DFT results

DFT-HSE06 gives Mg(Ga)–Va(Ga) in GaAs (remark: Mg_Ga–v_Ga(0) can rearrange into a lower defect; the host may rearrange around Mg_Ga–v_Ga(0); Mg_Ga–v_Ga can rearrange into a lower defect; v_Ga can rearrange into a lower defect) a pairing energy (> 0 is attractive) for Mg(Ga)′ + Va(Ga)^{×} + h⁺ → (Mg(Ga)–Va(Ga))^{×} of 0.91 eV.

r2SCAN+rVV10 predicts that the (110) surface of chalcopyrite ZnGeSb2 in I-42d (ending in ZnGeSb2 over ZnGeSb2, from the bulk band edges) has a VBM depth below vacuum of 4.63 eV.

DD-RSH-CAM predicts that F on Se's site in Mg6SeS5 in C2/m has a charge-state transition level (0/+1) referenced to the VBM of 3.77 eV, a donor ionization energy (0/+1) of 0.37 eV, an acceptor ionization energy (-1/0) of 3.77 eV and a charge-state transition level (-1/0) under the CBM of 0.37 eV.

r2SCAN+U predicts that haradaite (SrVSi2O7) has a net magnetization of 0.00 μB/atom.

DD-RSH-CAM predicts that O vacancy in alpha-Zn2V2O7 in C2/c (site 8f at 0.22 0.42 0.11) has a charge-state transition level (+1/+2) referenced to the VBM of 2.64 eV and a charge-state transition level (+1/+2) under the CBM of 3.17 eV.

r2SCAN with HSE06 band edges gives La on Sr's site in Li4SrP2 in R-3m a charge-state transition level (0/+1) referenced to the VBM of 1.62 eV and a donor ionization energy (0/+1) of 0.03 eV.

r2SCAN+rVV10 gives a ZnInAsTe(01-18) slab in R3m, rhombohedral (ZnTe termination above InAs, from the bulk band edges) an electron affinity (EA) of 4.72 eV.

DFT-HSE06 predicts that a KLi3GeO4(111) slab in P-1, triclinic (2 Li termination above Li, from the bulk band edges) has an electron affinity (EA) of -0.40 eV.